Computed values

We ran HSE06 on r2SCAN geometries on an In atom (bonded to 6 O at 2.11 to 2.26 Å) in a-In–Ga–Zn–O with cation ratio In:Ga:Zn = 2:1:2 (non-defective cell, melt-quench realization 4) (remark: such values missed their lab check, which had only other elements; a learned potential made the glass) and found that its ¹¹⁵In C_Q is -57 MHz.
When an In atom (bonded to 6 O at 2.13 to 2.42 Å) in non-crystalline In-Ga oxide of metal composition In:Ga = 1:1 (non-defective cell, melt-quench realization 3) is calculated with r2SCAN with semicore states (remark: such values missed their lab check, which had only other elements; a learned potential made the glass), the ¹¹⁵In C_Q is 162 MHz.
When an In atom (with a share of the trapped electrons; neighbours O at 2.21, 2.25, 2.30, 2.39 and 2.42 Å; nearest metal In at 2.87 Å; 2.76 Å from the defect) at interstitial H (charge -1; as a hydroxyl; nearest metals Ga at 2.3 Å, Zn at 2.6 Å, In at 2.8 Å, In at 2.8 Å and Zn at 2.9 Å) in a-InGaZnO₄ at a low density of 5.53 g/cm³ is calculated with LAK on r2SCAN geometries (remark: such values missed their lab check, which had only other elements; a learned potential made the glass; it may ionize in a larger cell; metals trap two of the electrons, and in HSE06 such forms are almost never as stable as charge +1; includes a lasting rearrangement of the glass), the ¹¹⁵In C_Q is -216 MHz and the asymmetry ηQ of the quadrupole coupling tensor is 0.37.
We ran LAK on r2SCAN geometries on an In atom (bonded to 6 O at 2.09 to 2.28 Å) in a-In–Ga–Zn–O with cation ratio In:Ga:Zn = 4:2:3 (non-defective cell, melt-quench realization 5) (remark: such values missed their lab check, which had only other elements; a learned potential made the glass) and found that its ¹¹⁵In C_Q is 170 MHz.
We ran HSE06 on r2SCAN geometries on an In atom (bonded to 6 O; 2.70 Å from the defect) at interstitial H (charge +1; as a hydroxyl; nearest metals In at 2.5 Å, In at 2.5 Å, In at 2.6 Å, In at 2.7 Å and In at 2.8 Å) in amorphous In₂O₃ (remark: such values missed their lab check, which had only other elements; a learned potential made the glass) and found that its ¹¹⁵In C_Q is 221 MHz.
We ran HSE06 on r2SCAN geometries on an In atom (bonded to 6 O; 2.58 Å from the defect) at an O vacancy (charge 0; the missing O was bonded to 4 In; nearest metals In at 1.7 Å, In at 1.9 Å, In at 2.1 Å, In at 2.6 Å and Zn at 3.2 Å) in a-In–Ga–Zn–O with cation ratio In:Ga:Zn = 5:1:3 (remark: such values missed their lab check, which had only other elements; a learned potential made the glass; it may ionize in a larger cell) and found that its ¹¹⁵In C_Q is 168 MHz.
When an In atom (bonded to 5 O at 2.07 to 2.22 Å) in non-crystalline In-Zn oxide of metal composition In:Zn = 1:3 (non-defective cell, melt-quench realization 1) is calculated with LAK on r2SCAN geometries (remark: such values missed their lab check, which had only other elements; a learned potential made the glass), the ¹¹⁵In C_Q is -151 MHz.
When an In atom (bonded to 6 O at 2.08 to 2.25 Å) in amorphous In-Ga-Zn oxide (In:Ga:Zn = 1:3:2) (defect-free, quenched sample 7) is calculated with DFT (r2SCAN) (remark: such values missed their lab check, which had only other elements; a learned potential made the glass), the ¹¹⁵In C_Q is 190 MHz and the asymmetry ηQ of the quadrupole coupling tensor is 0.62.
We ran DFT (r2SCAN) on an In atom (bonded to 6 O at 2.04 to 2.58 Å) in a-In–Ga–Zn–O with cation ratio In:Ga:Zn = 2:1:1 (non-defective cell, melt-quench realization 5) (remark: such values missed their lab check, which had only other elements; a learned potential made the glass) and found that its ¹¹⁵In C_Q is -201 MHz and its asymmetry ηQ of the quadrupole coupling tensor is 0.54.
We ran LAK on r2SCAN geometries on an In atom (bonded to 6 O; 2.94 Å from the defect) at interstitial H (charge +1; as a hydroxyl; nearest metals Ga at 2.4 Å, In at 2.6 Å, In at 2.9 Å, In at 2.9 Å and In at 3.1 Å) in a-In–Ga–Zn–O with cation ratio In:Ga:Zn = 3:2:1 (remark: such values missed their lab check, which had only other elements; a learned potential made the glass; includes a lasting rearrangement of the glass) and found that its ¹¹⁵In C_Q is 192 MHz.
When an In atom (bonded to 6 O; to 5 O without the defect; 2.74 Å from the defect) at interstitial H (charge -1; as a hydroxyl; nearest metals In at 2.7 Å, In at 2.7 Å, In at 3.0 Å, In at 3.3 Å and In at 3.5 Å) in amorphous In-Ga-Zn oxide (In:Ga:Zn = 3:1:1) is calculated with DFT (r2SCAN) (remark: such values missed their lab check, which had only other elements; a learned potential made the glass; it may ionize in a larger cell; metals trap two of the electrons, and in HSE06 such forms are almost never as stable as charge +1), the ¹¹⁵In C_Q is 309 MHz and the asymmetry ηQ of the quadrupole coupling tensor is 0.41.
We ran DFT (r2SCAN) on an In atom (bonded to 6 O; 3.58 Å from the defect) at interstitial H (charge -1; as a hydroxyl; nearest metals In at 2.4 Å, In at 2.6 Å, In at 2.6 Å, In at 2.9 Å and In at 3.0 Å) in non-crystalline In-Zn oxide of metal composition In:Zn = 5:1 (remark: such values missed their lab check, which had only other elements; a learned potential made the glass; it may ionize in a larger cell; metals trap two of the electrons, and in HSE06 such forms are almost never as stable as charge +1; includes a lasting rearrangement of the glass) and found that its ¹¹⁵In C_Q is 139 MHz and its asymmetry ηQ of the quadrupole coupling tensor is 0.35.
When an In atom (bonded to 6 O; 3.87 Å from the defect) at an O vacancy (charge 0; the missing O was bonded to 1 In, 1 Ga and 1 Zn; nearest metals In at 1.1 Å, Zn at 1.8 Å, Ga at 2.9 Å, Zn at 3.1 Å and Zn at 3.3 Å) in a-In–Ga–Zn–O with cation ratio In:Ga:Zn = 1:1:4 is calculated with HSE06 on r2SCAN geometries (remark: such values missed their lab check, which had only other elements; a learned potential made the glass), the ¹¹⁵In C_Q is 143 MHz.
When an In atom (bonded to 6 O at 2.09 to 2.40 Å) in a-In–Ga–Zn–O with cation ratio In:Ga:Zn = 4:1:1 (non-defective cell, melt-quench realization 3) is calculated with HSE06 on r2SCAN geometries (remark: such values missed their lab check, which had only other elements; a learned potential made the glass), the ¹¹⁵In C_Q is -125 MHz.
When an In atom (bonded to 5 O; to 6 O without the defect; 3.89 Å from the defect) at an O vacancy (charge +2; the missing O was bonded to 2 In and 1 Zn; nearest metals In at 2.1 Å, Zn at 2.2 Å, In at 2.6 Å, In at 3.3 Å and In at 3.4 Å) in amorphous In-Ga-Zn oxide (In:Ga:Zn = 10:1:1) is calculated with HSE06 on r2SCAN geometries (remark: such values missed their lab check, which had only other elements; a learned potential made the glass), the ¹¹⁵In C_Q is 164 MHz.
When an In atom (bonded to 6 O at 2.03 to 2.47 Å) in amorphous In-Ga-Zn oxide (In:Ga:Zn = 5:1:6) (defect-free, quenched sample 4) is calculated with LAK on r2SCAN geometries (remark: such values missed their lab check, which had only other elements; a learned potential made the glass), the ¹¹⁵In C_Q is -327 MHz.